First-principles data

DD-PBE0 run on beta-AgAlO2 finished: strong-absorption onset (α = 10 μm⁻¹) = 5.335 eV, reflectivity at 589 nm = 8.683 %, index of refraction n for 589 nm light = 1.835, absorption index k at 589 nm = 0.000, index of refraction n for 193 nm light = 2.097, absorption index k at 193 nm = 0.363
DFT (PBEsol) run on Sc6TeO12 in R-3 finished: strong-absorption onset (α = 10 μm⁻¹) = 4.663 eV, reflectivity at 589 nm = 15.42 %, index of refraction n for 589 nm light = 2.293, absorption index k at 589 nm = 0.000, index of refraction n for 193 nm light = 2.575
HSE06+D3 run on N in Immm, no. 71, under 1.5 GPa finished: strong-absorption onset (α = 10 μm⁻¹) = 10.04 eV, reflectivity at 589 nm = 2.952 %, index of refraction n for 589 nm light = 1.415, absorption index k at 589 nm = 0.000, index of refraction n for 193 nm light = 1.507, absorption index k at 193 nm = 0.000; vs experiment: N2 (solid) at ambient pressure: refractive index 1.22 (at 488 nm, 60 K)
mBJ run on SrBiO3 in P21/c, -1.5% biaxial strain in the (010) plane finished: strong-absorption onset (α = 10 μm⁻¹) = 1.587 eV, reflectivity at 589 nm = 19.25 %, index of refraction n for 589 nm light = 1.234, absorption index k at 589 nm = 1.059, index of refraction n for 193 nm light = 2.063, absorption index k at 193 nm = 0.724